{"compound": "silylated a-SiO₂ (OSiMe3: 2.1 nm⁻², OH: 2.1 nm⁻²)", "system": "etch step (*O)3Si(OSi(CH3)3) + HF(g) + H2O(g) → (*O)2SiF(OSi(CH3)3) + *OH + H2O(g) (HF breaking the Si-O back bond, with H2O as the proton's relay), at the Si atom initially coordinated to four O atoms at 1.59, 1.61, 1.65 and 1.65 Å, breaking the 1.61 Å bond, 1.45 nm² supercell", "method": "RPBE//r²SCAN+rVV10", "remark": "not checked against measurements; one patch of a glass that a learned potential made; one site of one small amorphous model", "combined adsorption energy E_ads of both molecules in the pre-reaction complex (negative if favourable) [eV]": -0.34, "reaction energy from separated reactants to separated products [eV]": 0.32, "energy of the separated products relative to the separated reactants for the best site found [eV]": -1.66, "final-state energy relative to the separated reactants (products still adsorbed) [eV]": 0.19}